At the r²SCAN level, a neutral Mo vacancy in Y2MoO6 (I41/acd) (Mo-rich) shows an unrelaxed formation energy E_f of 17.16 eV and a change in net magnetic moment of 2 Bohr magnetons.